Hf6CO2 in P-31m, (0001) surface
functional: r²SCAN
surface energy per unit area: 1.60 J m-2

Sc6SiSe5(10-1) surface in #12
functional: r²SCAN
surface energy per unit area: 0.62 J m-2